[PBEsol+SOC] Ti3Mo2Cu (space group P4/mmm): calculated energy band gap = 0.00 eV
[MACE-MPA-0 (machine-learned potential)] Ca3Hg2Ga (space group P4/mmm) (remark: without LO-TO splitting): highest optical phonon frequency at Γ = 159 1/cm
[r²SCAN] Mo8Al3B (space group P422): ΔHf = -0.02 eV per atom
[MN12-SX] Ru2Ge3 (space group P-4c2), under 3 GPa pressure: calculated minimum direct band gap = 1.220 eV; vs observed: Ru2Ge3 (tetragonal (high-temperature), P-4c2) at ambient pressure: band gap = 0.34 eV (high-temperature phase, from resistivity, resistivity vs temperature)
[PBEsol] SrMgCu2Si2 (space group P-3m1), on the lattice of SrMgPt2Si2: near-Fermi-level density of states (DOS, window half-width ≈ 0.2 eV) = 0.414 states/eV per atom, free-carrier plasma energy averaged over all directions = 4.585 eV, ab-plane unscreened plasma frequency = 4.825 eV, Drude plasma energy ħω_p along the c axis = 4.062 eV, direction-averaged ρλ = 14.98 10⁻¹⁶ Ω m², ρλ figure of merit for basal-plane transport = 13.86 10⁻¹⁶ Ω m²
[r²SCAN] SrTe2 (space group C2/c): volume per atom = 36.9 Å³ per atom
[LDA] Cs4TlI4Cl (space group I4), ε_[100] = +1.6%, uniaxial: volume per atom = 48.1 Å³ per atom
[PET-OMat-S (machine-learned potential)] MoPt4 (space group I4/m), +1% biaxial strain in the (001) plane: energy relative to the unstrained structure = 2.833 meV atom⁻¹, mean in-plane stress σ∥ (positive = tensile) = 2.873 GPa